We ran DFT (r2SCAN) on Cs2Ba4NiZn4Si29 (space group I-4) and found that its enthalpy of formation is -0.19 eV atom⁻¹.